MS-PBEl run on Pt1 Sb1 Sn1 (space group No. 31) finished: density of states within about 0.2 eV of the Fermi level = 0.329 states/eV per atom
r2SCAN run on Co2 Mo1 (space group No. 71) finished: density of states within about 0.2 eV of the Fermi level = 0.821 states/eV per atom, mean Fermi velocity = 3.461 10⁵ m/s, spin polarisation near the Fermi level = -39.83 %, largest spin moment on one atom = 1.411 μB
LDA run on P1 Sc4 Se3 (space group No. 221), (111) plane strained biaxially by +1% (remark: doubtful) finished: density of states within about 0.2 eV of the Fermi level = 0.465 states/eV per atom
r2SCAN run on Au4 Sc1 Y3 (space group No. 123) finished: density of states within about 0.2 eV of the Fermi level = 0.564 states/eV per atom